{"formula": "oxygen vacancy close to the interface between amorphous Al₂O₃ and (2̄01) β-Ga₂O₃", "case": "0.8 Å into the β-Ga2O3 from interface 2, at a site bonded to 3 Ga", "xc": "HSE06", "remark": "one site in one model; includes a wider rearrangement of the stack; this method missed its lab check", "U_eff (q = +1) [eV]": -0.97}
{"formula": "N on O's site in amorphous In-Zn oxide (In:Zn = 2:1)", "case": "at an O site originally bonded to Zn at 1.94 Å, Zn at 2.03 Å, In at 2.19 Å, In at 2.20 Å", "xc": "DD-PBE0", "remark": "a learned potential made the glass; not checked against measurements, and a related check on crystals missed; a single hole may be bound too weakly; one site in one model", "effective correlation energy U [eV]": -0.14}
{"formula": "regular silicon–oxygen bond near the interface of amorphous SiO₂ deposited on amorphous InGaZnO₄ (model 2)", "case": "2.1 Å into the amorphous SiO2 from interface 1, total charge 0, reaction: Si-O + a free H atom → Si• + H-O", "xc": "HSE06", "remark": "one path at one site in one model; an end point may not be fully relaxed; the path dips below its end; not checked against measurements", "energy of the final state relative to the neutral site alone and a free H atom [eV]": 0.46}
{"formula": "aqueous cleavage of the Si-O bond of Si(OH)3-OAs(OH)2 (a cluster model of arsenic-doped oxide) by F⁻", "case": "3 extra explicit H2O, [etchant] = 1 M, associative pathway", "xc": "ωB97M-V/C-PCM//B3LYP-D4", "remark": "this method missed its lab check; the change with temperature is unreliable", "lg(k/s⁻¹) per bond from Eyring theory at 80 °C and c(etchant) = 1 mol/L": 6.4}
{"formula": "low quartz (SiO₂)", "case": "iron at an interstitial site (Feᵢ), charge +2, spin 2, about C1 symmetry, nucleus: Si with 4 O at 1.60 to 1.68 Å, 3.6 Å from the atom with the most spin", "xc": "DD-PBE0 on HSE06 geometries", "remark": "the isotropic part lacks core polarization", "²⁹Si isotropic hyperfine coupling constant [MHz]": -0.99, "anisotropic HF interaction constant b for ²⁹Si (defined by A∥ = a + 2b) [MHz]": -0.36}
{"formula": "amorphous oxide with a metal composition of In:Ga:Zn = 1:1:4", "case": "H atom (neighbours Ga at 1.65 Å (which has 3 O), Zn at 1.74 Å (3 O); nearest O at 2.67 and 2.72 Å) at an O vacancy holding one H (charge -1; as H on metal; the missing O was bonded to 1 Ga and 2 Zn; nearest metals Ga at 1.9 Å, Zn at 2.0 Å, Zn at 2.5 Å, Zn at 3.5 Å and Zn at 3.6 Å)", "xc": "LAK on r2SCAN geometries", "remark": "such values missed their lab check, which had only other elements; a learned potential made the glass; metals trap two of the electrons, and in HSE06 such forms are almost never as stable as charge +1; includes a lasting rearrangement of the glass", "electric quadrupole coupling constant C_Q of the ²H nucleus [MHz]": 0.062, "electric-field-gradient (EFG) asymmetry η": 0.52}
{"formula": "amorphous phase of Ni₅₅W₄₅", "case": "NM calculation", "xc": "PBEsol on rescaled r2SCAN cells", "remark": "not checked against measurements; a learned potential made the glass", "mass density (ρm) [g/cm³]": 14.89}
{"formula": "Ni", "sg": "Fm-3m", "case": "solute Cd on the (100) surface, unreconstructed, with the step along [011], on the vicinal (9 -1 1) surface with terraces 11.0 Å wide, one Cd per 7.3 Å of step, with Cd in place of a top-layer Ni atom at the step's foot", "xc": "PBEsol", "height relative to the unrelaxed step edge [Å]": -1.16, "signed horizontal distance from the ideal, unrelaxed step edge (downhill positive) [Å]": 1.54, "shortest cadmium-nickel distance [Å]": 2.47}